Simulation summary

SiH<sub>2</sub>I<sub>2</sub> on an unpassivated Si(100) wafer surface, p(2×2) with buckled dimers, coverage 0.85 per nm², intact / ωB97M-V//r2SCAN+rVV10 (remark: the same calculation in r2SCAN+rVV10 missed its lab check; at best metastable, as a reacted form is lower in r2SCAN+rVV10) / adsorption energy (negative if bound): -0.93 eV